DFT results

Within r2SCAN meta-GGA, the (0001) surface of TaCo3 in P63/mmc (8.2 Å film) is found to have a work function of 4.82 eV.

Al₄PtRh₃ (110) in No. 123 (8.3 Å film) was studied in DFT (PBEsol), where its work function equals 4.90 eV.

CaGa₂Ge₂Sr₂ (010) in No. 71 (4.6 Å film) was studied in HSE06 hybrid DFT, where its work function equals 2.69 eV.

Within SOGGA, the (100) surface of Pt2CuAl in I4/mmm (6.0 Å film) is found to have a work function of 4.97 eV.